r²SCAN predicts that a periodically ordered alloy containing 1 Mg_In per 8 In lattice sites in InP [F-43m, no. 216] (electrically neutral F-43m cell of In₇MgP₈, tensile test along [111], fully relaxed apart from the imposed strain) has a stored elastic energy at 1% elongation of 0.7 meV atom⁻¹, a stored elastic energy at 2.5% elongation of 4.2 meV atom⁻¹, a stored elastic energy at 5% elongation of 17.0 meV atom⁻¹, a stored elastic energy at 7.5% elongation of 38.5 meV atom⁻¹, a stored elastic energy at 10% elongation of 68.6 meV atom⁻¹ and a stored elastic energy at 12.5% elongation of 106.1 meV atom⁻¹.
PBEsol predicts that Co [Fm-3m] (in shear on (111) along [11-2], other stresses relaxed) (remark: past the first instability in PBEsol) has an energy increase ΔE relative to the unsheared crystal at 10.5% shear strain of 24.0 meV atom⁻¹, an energy increase ΔE relative to the unsheared crystal at 12.2% shear strain of 30.8 meV atom⁻¹, an energy increase ΔE relative to the unsheared crystal at 14% shear strain of 37.9 meV atom⁻¹, an energy increase ΔE relative to the unsheared crystal at 15.7% shear strain of 44.8 meV atom⁻¹, an energy increase ΔE relative to the unsheared crystal at 17.5% shear strain of 52.4 meV atom⁻¹ and an energy increase ΔE relative to the unsheared crystal at 21% shear strain of 66.2 meV atom⁻¹.
r²SCAN gives BeSe [F-43m, no. 216] (under uniaxial tension along [110], all other stress components relaxed) a stored elastic energy at 30% elongation of 342.9 meV atom⁻¹.
r²SCAN predicts that a periodically ordered alloy containing 1 Rh_Cu per 16 Cu lattice sites in Cu [Fm-3m, no. 225] (Cu₁₅Rh, no net charge, symmetry Im-3m, stretched along [110], other stresses zero) has a stored elastic energy at 10% elongation of 29.6 meV atom⁻¹.
r²SCAN gives a periodically ordered alloy containing 1 Mn_Ti per 8 Ti lattice sites in TiN [Fm-3m, no. 225] (neutral Ti7MnN8 cell of symmetry Fm-3m, in tension along [100], other stresses relaxed) a stored elastic energy at 15% elongation of 183.7 meV atom⁻¹, a stored elastic energy at 17.5% elongation of 227.1 meV atom⁻¹ and a stored elastic energy at 20% elongation of 269.3 meV atom⁻¹.
r²SCAN gives AlN [F-43m, no. 216] (under uniaxial tension along [100], all other stress components relaxed) (remark: past the first instability in r2SCAN) a stored elastic energy at 37.5% elongation of 1137.6 meV atom⁻¹, a stored elastic energy at 40% elongation of 1280.1 meV atom⁻¹, a stored elastic energy at 42.5% elongation of 1425.9 meV atom⁻¹, a stored elastic energy at 45% elongation of 1573.8 meV atom⁻¹, a stored elastic energy at 47.5% elongation of 1722.8 meV atom⁻¹ and a stored elastic energy at 50% elongation of 1871.6 meV atom⁻¹.
r²SCAN gives a periodically ordered alloy containing 1 Li_Ru per 16 Ru lattice sites in Ru [P6₃/mmc, no. 194] (electrically neutral P-6m2 cell of Ru₁₅Li, tensile test along [0001], fully relaxed apart from the imposed strain) (remark: run without spin, though a magnetic state lies lower at the highest stress) a stored elastic energy at 1% elongation of 2.0 meV atom⁻¹, a stored elastic energy at 2.5% elongation of 12.0 meV atom⁻¹, a stored elastic energy at 5% elongation of 44.9 meV atom⁻¹, a stored elastic energy at 7.5% elongation of 93.2 meV atom⁻¹, a stored elastic energy at 10% elongation of 150.0 meV atom⁻¹ and a stored elastic energy at 12.5% elongation of 209.9 meV atom⁻¹.
r²SCAN gives Mo₅Si₃ [I4/mcm, no. 140] (W₅Si₃ prototype, [001] tensile loading, all other stresses zero) (remark: past the first instability in r2SCAN) a stored elastic energy at 25% elongation of 441.0 meV atom⁻¹, a stored elastic energy at 27.5% elongation of 498.2 meV atom⁻¹, a stored elastic energy at 30% elongation of 555.6 meV atom⁻¹, a stored elastic energy at 32.5% elongation of 613.3 meV atom⁻¹, a stored elastic energy at 35% elongation of 671.1 meV atom⁻¹ and a stored elastic energy at 37.5% elongation of 728.9 meV atom⁻¹.
r²SCAN predicts that ZrO2 [P21/c] (baddeleyite structure, axes a < b < c, β = 99°, in shear on (110) along [001], other stresses relaxed) has an energy increase ΔE relative to the unsheared crystal at 1.4% shear strain of 0.6 meV atom⁻¹, an energy increase ΔE relative to the unsheared crystal at 3.5% shear strain of 3.6 meV atom⁻¹, an energy increase ΔE relative to the unsheared crystal at 7% shear strain of 14.4 meV atom⁻¹, an energy increase ΔE relative to the unsheared crystal at 8.8% shear strain of 22.4 meV atom⁻¹, an energy increase ΔE relative to the unsheared crystal at 10.5% shear strain of 32.1 meV atom⁻¹ and an energy increase ΔE relative to the unsheared crystal at 12.2% shear strain of 43.3 meV atom⁻¹.
r²SCAN gives TiAl [P4/mmm, no. 123] (L1_0 phase strained along the normal of (100) with the in-plane dimensions held fixed) (remark: run without spin, though a magnetic state lies lower at the highest stress; past the first instability in r2SCAN) a stored elastic energy at 21% elongation of 314.2 meV atom⁻¹, a stored elastic energy at 24% elongation of 388.1 meV atom⁻¹, a stored elastic energy at 27% elongation of 463.1 meV atom⁻¹, a stored elastic energy at 30% elongation of 537.9 meV atom⁻¹ and a stored elastic energy at 33% elongation of 611.4 meV atom⁻¹.
r²SCAN predicts that a periodically ordered alloy containing 1 Si_Ga per 8 Ga lattice sites in GaN [P6₃mc, no. 186] (WZ structure, P3m1 Ga₇SiN₈ cell, charge state q = 0, tension ∥ [0001], other σ_ij = 0) has a stored elastic energy at 12.5% elongation of 131.9 meV atom⁻¹, a stored elastic energy at 13.1% elongation of 142.1 meV atom⁻¹, a stored elastic energy at 13.8% elongation of 151.8 meV atom⁻¹ and a stored elastic energy at 15% elongation of 170.7 meV atom⁻¹.
r²SCAN predicts that NbAl3 [I4/mmm] (D022 structure, in uniaxial strain normal to (001), lateral lattice held) has a stored elastic energy at 1.2% elongation of 2.0 meV atom⁻¹, a stored elastic energy at 3% elongation of 12.3 meV atom⁻¹, a stored elastic energy at 6% elongation of 46.6 meV atom⁻¹, a stored elastic energy at 9% elongation of 99.1 meV atom⁻¹, a stored elastic energy at 12% elongation of 166.3 meV atom⁻¹ and a stored elastic energy at 15% elongation of 244.8 meV atom⁻¹.
r²SCAN gives NiAl [Pm-3m, no. 221] (under (110)[1-10] shear, all other stress components relaxed) an energy increase ΔE relative to the unsheared crystal at 1.4% shear strain of 0.3 meV atom⁻¹, an energy increase ΔE relative to the unsheared crystal at 3.5% shear strain of 1.8 meV atom⁻¹, an energy increase ΔE relative to the unsheared crystal at 7% shear strain of 7.1 meV atom⁻¹, an energy increase ΔE relative to the unsheared crystal at 10.5% shear strain of 15.4 meV atom⁻¹, an energy increase ΔE relative to the unsheared crystal at 14% shear strain of 26.3 meV atom⁻¹ and an energy increase ΔE relative to the unsheared crystal at 17.5% shear strain of 39.3 meV atom⁻¹.
r²SCAN predicts that CdTe [F-43m] (in shear on (110) along [001], other stresses relaxed) (remark: past the peak, where the crystal may have given way) has an energy increase ΔE relative to the unsheared crystal at 25.8% shear strain of 167.3 meV atom⁻¹.
r²SCAN predicts that CrSi₂ [P6₂22, no. 180] (C40-type, [2-1-10] tensile loading, transverse and shear stresses relaxed) has a stored elastic energy at 15% elongation of 225.2 meV atom⁻¹, a stored elastic energy at 17.5% elongation of 285.0 meV atom⁻¹, a stored elastic energy at 20% elongation of 344.7 meV atom⁻¹ and a stored elastic energy at 22.5% elongation of 401.2 meV atom⁻¹.
r²SCAN predicts that W₅Si₃ [I4/mcm, no. 140] (W₅Si₃ prototype, [001] tensile loading, all other stresses zero) (remark: past the first instability in r2SCAN) has a stored elastic energy at 7.5% elongation of 68.0 meV atom⁻¹, a stored elastic energy at 10% elongation of 112.3 meV atom⁻¹, a stored elastic energy at 12.5% elongation of 162.9 meV atom⁻¹, a stored elastic energy at 15% elongation of 216.9 meV atom⁻¹, a stored elastic energy at 17.5% elongation of 273.1 meV atom⁻¹ and a stored elastic energy at 20% elongation of 331.1 meV atom⁻¹.
r²SCAN predicts that BeTe [F-43m, no. 216] (under (111)[1-10] shear, all other stress components relaxed) has an energy increase ΔE relative to the unsheared crystal at 1.4% shear strain of 0.5 meV atom⁻¹, an energy increase ΔE relative to the unsheared crystal at 3.5% shear strain of 3.1 meV atom⁻¹, an energy increase ΔE relative to the unsheared crystal at 7% shear strain of 12.4 meV atom⁻¹, an energy increase ΔE relative to the unsheared crystal at 10.5% shear strain of 27.5 meV atom⁻¹, an energy increase ΔE relative to the unsheared crystal at 14% shear strain of 48.0 meV atom⁻¹ and an energy increase ΔE relative to the unsheared crystal at 17.5% shear strain of 73.3 meV atom⁻¹.
r²SCAN gives a periodically ordered alloy containing 1 Sb_Mo per 16 Mo lattice sites in Mo [Im-3m, no. 229] (neutral Mo₁₅Sb supercell, space group Pm-3m, uniaxial tension along [100], transverse stresses relaxed) a stored elastic energy at 13.7% elongation of 204.3 meV atom⁻¹, a stored elastic energy at 15% elongation of 232.8 meV atom⁻¹ and a stored elastic energy at 17.5% elongation of 284.4 meV atom⁻¹.
r²SCAN gives InAs [F-43m, no. 216] (compressed along the [110] axis, cell otherwise free to relax) (remark: past the first instability in r2SCAN) a strain energy at 14% compressive strain of 170.9 meV atom⁻¹, a strain energy at 16% compressive strain of 229.1 meV atom⁻¹, a strain energy at 18% compressive strain of 294.9 meV atom⁻¹, a strain energy at 19% compressive strain of 328.9 meV atom⁻¹ and a strain energy at 20% compressive strain of 360.9 meV atom⁻¹.
r²SCAN predicts that MgAl₂O₄ [Fd-3m, no. 227] (spinel-type structure, shear on the (111) plane in the [11-2] direction, remaining stresses relaxed to zero) has an energy increase ΔE relative to the unsheared crystal at 21% shear strain of 74.9 meV atom⁻¹, an energy increase ΔE relative to the unsheared crystal at 24.5% shear strain of 96.3 meV atom⁻¹, an energy increase ΔE relative to the unsheared crystal at 28% shear strain of 119.7 meV atom⁻¹ and an energy increase ΔE relative to the unsheared crystal at 31.5% shear strain of 145.8 meV atom⁻¹.
r²SCAN predicts that CuI [F-43m, no. 216] (under (111)[-1-12] shear, all other stress components relaxed) has an energy increase ΔE relative to the unsheared crystal at 21% shear strain of 51.0 meV atom⁻¹, an energy increase ΔE relative to the unsheared crystal at 24.5% shear strain of 70.8 meV atom⁻¹, an energy increase ΔE relative to the unsheared crystal at 28% shear strain of 93.5 meV atom⁻¹, an energy increase ΔE relative to the unsheared crystal at 29.8% shear strain of 105.7 meV atom⁻¹ and an energy increase ΔE relative to the unsheared crystal at 31.5% shear strain of 118.1 meV atom⁻¹.
r²SCAN gives V2AlC [P63/mmc] (MAX-phase structure, in tension along [2-1-10], other stresses relaxed) (remark: run without spin, though a magnetic state lies lower at the highest stress) a stored elastic energy at 1% elongation of 1.1 meV atom⁻¹, a stored elastic energy at 2.5% elongation of 6.8 meV atom⁻¹, a stored elastic energy at 5% elongation of 25.8 meV atom⁻¹, a stored elastic energy at 7.5% elongation of 55.0 meV atom⁻¹, a stored elastic energy at 10% elongation of 92.6 meV atom⁻¹ and a stored elastic energy at 12.5% elongation of 136.9 meV atom⁻¹.
r²SCAN gives InN [P63mc] (wurtzite structure, in shear on (10-10) along [-12-10], other stresses relaxed) an energy increase ΔE relative to the unsheared crystal at 1.4% shear strain of 0.5 meV atom⁻¹, an energy increase ΔE relative to the unsheared crystal at 3.5% shear strain of 3.4 meV atom⁻¹, an energy increase ΔE relative to the unsheared crystal at 7% shear strain of 13.3 meV atom⁻¹, an energy increase ΔE relative to the unsheared crystal at 10.5% shear strain of 29.5 meV atom⁻¹, an energy increase ΔE relative to the unsheared crystal at 14% shear strain of 51.1 meV atom⁻¹ and an energy increase ΔE relative to the unsheared crystal at 17.5% shear strain of 77.3 meV atom⁻¹.
r²SCAN predicts that Nb [Im-3m, no. 229] (under (110)[001] shear, all other stress components relaxed) (remark: the structure may change to another form before the highest stress) has an energy increase ΔE relative to the unsheared crystal at 21% shear strain of 56.3 meV atom⁻¹, an energy increase ΔE relative to the unsheared crystal at 24.5% shear strain of 89.4 meV atom⁻¹, an energy increase ΔE relative to the unsheared crystal at 28% shear strain of 133.4 meV atom⁻¹ and an energy increase ΔE relative to the unsheared crystal at 31.5% shear strain of 188.2 meV atom⁻¹.